DFT results

At the SevenNet-0+D3(BJ) (machine-learned potential) level, ordered Ga0.5In0.5Sb (P3m1) shows a G_Hill of 12.50 GPa, a Young's modulus E in the Hill approximation of 34.14 GPa, an elastic stiffness c11 of 57.27 GPa, an elastic stiffness c12 of 35.10 GPa, an elastic stiffness c13 of 32.40 GPa and an elastic stiffness c33 of 66.89 GPa.